Calculated properties

SevenNet-l3i5+D3(BJ) (machine-learned potential) predicts that Mg4ZnCdO6 in Pm has a transverse wave speed c_T in a polycrystalline solid of 4.046 km/s and a θ_D from the mean sound velocity of 619.3 K.

r2SCAN meta-GGA predicts that a neutral vacant barium site (VBa) (site 2 of 2) in Ba3ScBi2O9 in P-3m1, no. 164 (30-atom cell) has an average nearest-neighbor outward relaxation at the defect site of 0.087 Å and a largest displacement magnitude among host-lattice atoms of 0.177 Å.

r2SCAN meta-GGA predicts that the (101) surface of Hf4GeSi in P4/mcc (4.1 Å film) has a surface energy per unit area of 2.18 J/m².

SOGGA predicts that a neutral Ga vacancy (4-fold site) in CaAg2Ga2 in P4/nmm (30-atom cell, from the pure elements) (remark: doubtful: it includes the strain energy of another functional's geometry) has a formation energy of 1.26 eV.

r²SCAN+rVV10 predicts that Mn substituting for Mo (site 1 of 2) in Ta4NbMo2C7 in Cm (1 in 6) has a ΔE_sub of 0.15 eV.

HISS predicts that Si substituting for C in a sheet of LiCN4H2O (1 in 4) (remark: doubtful) has an ionization potential (IP) of 6.12 eV.

DFT-LDA predicts that InAl5P3As3 in P3m1 (remark: doubtful: it includes the strain energy of another functional's geometry) has a formation enthalpy of -0.28 eV per atom.

r²SCAN+rVV10 gives a MnAuAg(1 1 0) slab in I4mm, no. 107 (11.8 Å film) a net magnetization of 1.47 μB per atom.

PET-OMAD-S (machine-learned potential) gives ZrCuGa in F-43m, no. 216 an arithmetic mean of the Voigt and Reuss shear moduli of 56.19 GPa, a VRH Young's modulus of 144.9 GPa, a single-crystal elastic constant C11 of 191.8 GPa, a single-crystal elastic constant C12 of 76.55 GPa, a single-crystal elastic constant C44 of 55.26 GPa and a polycrystalline Poisson's ratio ν (Hill average) of 0.290.

r²SCAN+D3(BJ) gives chromium replacing manganese (CrMn) in MnCoO4 in C2/m, no. 12 (1 in 6) a net μ_spin per cell of 23 Bohr magnetons and a max. atomic spin moment m_s of 2.679 Bohr magnetons.

HSE06 hybrid DFT gives Sc4SbTe2S2 in C2/m, no. 12 an average volume per atom of 24.2 Å^3/atom.

HSE06 hybrid DFT predicts that a neutral platinum antisite on the boron site (PtB) in ordered Sr0.5Ca0.5Pt4B in P-31m, no. 162 (36-atom cell) has a mean density of states in a window of roughly ±0.4 eV centred on E_F of 0.380 states/eV per atom.

DFT-LDA predicts that a RuIr3(0001) slab in P6_3/mmc, no. 194 (10.9 Å film) has a work function φ of 5.82 eV.

HSE06 hybrid DFT gives phosphorus replacing selenium (PSe) (next to 3 Cd and 1 Hg) in ordered Cd0.75Hg0.25Se0.5Te0.5 in Pm, no. 6 (1 in 8) a ΔE_sub of 2.19 eV.

GGA-PBEsol predicts that tantalum replacing vanadium (Ta_V) (next to 8 Mo and 6 V) in VMo in Pmmn, no. 59 (12.5% Ta) has a mean density of states in a window of roughly ±0.4 eV centred on E_F of 0.848 states/eV per atom.

HSE06 hybrid DFT gives a neutral vacant mercury site (VHg) in HgZn2S2Te in P3m1, no. 156 (24-atom cell) a calculated maximum gap around the Fermi energy of 1.377 eV and a calculated electronic gap between occupied and empty levels of 0.000 eV.